[HSE06 hybrid DFT] Ta3Nb4N7 [Amm2], O substituting for N (site 1 of 7), 14.3% O: density of states within about 0.4 eV of the Fermi level = 0.133 states/eV per atom
[r2SCAN meta-GGA] Au4 Ca1 Nb11 [Cc, No. 9], far pair: density of states within about 0.4 eV of the Fermi level = 0.956 states/eV per atom, interaction energy of the pair (negative for attraction) = -0.011 eV
[GGA-PBEsol] La2Pd2Al3GaGe2 [C2] (remark: doubtful: it relaxed to a cell whose proportions differ from the given one's by over 8%): density of states within about 0.4 eV of the Fermi level = 0.269 states/eV per atom, energy of mixing from LaPdGa2Ge and LaPdAl2Ge in the Imm2 structure = 10.22 meV/atom
[GGA-PBEsol] Ga1 Ir4 Mn3 [Pmmm, No. 47], neutral helium interstitial (He_i), 32-atom cell (remark: doubtful): density of states within about 0.4 eV of the Fermi level = 0.614 states/eV per atom, spin polarisation near the Fermi level = 10.01 %, net spin moment of the cell = 13.42 μB, largest spin moment on one atom = 2.866 μB
[HSE06 hybrid DFT] Ge1 Si5 Ti2 V8 [P1, No. 1], neutral vacant titanium site (Va_Ti), 32-atom cell: density of states within about 0.4 eV of the Fermi level = 0.490 states/eV per atom
[r2SCAN meta-GGA] Ir1 Rh9 Ti2 [P4/mmm, No. 123], neutral vacant rhodium site (Va_Rh) (site 2 of 4), 48-atom cell: density of states within about 0.4 eV of the Fermi level = 0.911 states/eV per atom
[vdW-DF2] La2 O6 Pd1 Sc1 [C2/m, No. 12], neutral vacant oxygen site (Va_O) (3-fold site), 30-atom cell (remark: doubtful: the average over energy may be far from the value at the Fermi level itself, and can even change the other way): density of states within about 0.4 eV of the Fermi level = 0.179 states/eV per atom
[HSE06 hybrid DFT] In3 Sc2 [P4/m, No. 83], neutral indium antisite on the scandium site (In_Sc), 30-atom cell: density of states within about 0.4 eV of the Fermi level = 0.511 states/eV per atom